{"formula": "thermal atomic layer deposition of Mo on Mo(110) from Mo(C₆H₆)₂ and O₃, with Mo(C₆H₆)₂ dosed first", "case": "doses: 10 Pa for 2 s then 100 Pa for 10 s, with 5 s purges", "xc": "a mean-field microkinetic model on r2SCAN+rVV10//rev-vdW-DF2 (worse than guessing on published processes)", "remark": "this model missed its lab check; the model has no sink for the precursor's carbon, so any that stays limits growth; saturation is unsure, as dense layers rebuild the surface; no growth of Mo, with solid MoO2 favoured; that may be false, as this functional puts deposition too far uphill; the lack of growth may be false, as a ligand can't leave in the model", "net Mo atom uptake per ALD cycle at 100 °C [atoms/nm²]": 0.00, "net Mo atom uptake per ALD cycle at 200 °C [atoms/nm²]": 0.00, "net Mo atom uptake per ALD cycle at 300 °C [atoms/nm²]": 0.00}
{"formula": "MoSi₂ thermal ALD with alternating MoCl₅ and SiH₂I₂ pulses, MoCl₅ first, on Si-terminated tetragonal MoSi₂(112)", "case": "doses: 10 Pa for 2 s then 100 Pa for 10 s, with 5 s purges", "xc": "a mean-field microkinetic model on RPBE//rev-vdW-DF2 (worse than guessing on published processes)", "remark": "this model missed its lab check; some by-products' volatility is assumed; saturation is unsure, as dense layers rebuild the surface; etching; that may be false, as this functional puts deposition too far uphill", "net Mo atom uptake per ALD cycle at 200 °C [atoms/nm²]": -4.5, "net Si atom uptake per ALD cycle at 200 °C [atoms/nm²]": -8.9}
{"formula": "thermal ALD of Mo3Si on Si-terminated Mo3Si(110) from Mo(PF3)6, then SiH3N(CH3)2", "case": "doses: 10 Pa for 2 s then 100 Pa for 10 s, with 5 s purges", "xc": "a mean-field microkinetic model on optB88-vdW//rev-vdW-DF2 (worse than guessing on published processes)", "remark": "this model missed its lab check; saturation is unsure, as dense layers rebuild the surface; no growth of Mo3Si, with solid SiC favoured; that may be false, as this functional puts deposition too far uphill", "net Mo atom uptake per ALD cycle at 100 °C [atoms/nm²]": 0.00, "net Si atom uptake per ALD cycle at 100 °C [atoms/nm²]": 0.00, "net Mo atom uptake per ALD cycle at 200 °C [atoms/nm²]": 0.00, "net Si atom uptake per ALD cycle at 200 °C [atoms/nm²]": 0.00, "net Mo atom uptake per ALD cycle at 300 °C [atoms/nm²]": 0.00, "net Si atom uptake per ALD cycle at 300 °C [atoms/nm²]": 0.00}